tetragonal TiSiS4 [I41/amd, #141] / DFT (r2SCAN) / formation energy from the elements -0.93 eV per atom
rhombohedral V2Ta3 [R-3m, #166] / MACE-MPA-0 (machine-learned potential) / second-order elastic constant C44 49.04 GPa / isotropic Poisson ratio (VRH) 0.391 / polycrystalline P-wave velocity 4.247 km s⁻¹ / transverse elastic wave velocity in the polycrystal 1.795 km s⁻¹ / Debye characteristic temperature from elastic data 238.1 K
antifluorite potassium telluride, +4.5% uniaxial strain along [001], other dimensions held / DFT (r2SCAN) / energy difference ΔE with respect to the unstrained lattice 6.529 meV atom⁻¹ / uniaxial stress (tension positive) 1.033 GPa
trigonal NaKPdC2 [P3m1, #156] / DFT-PBEsol (remark: doubtful) / hole eff. mass (directional harmonic avg.) 0.746 m_e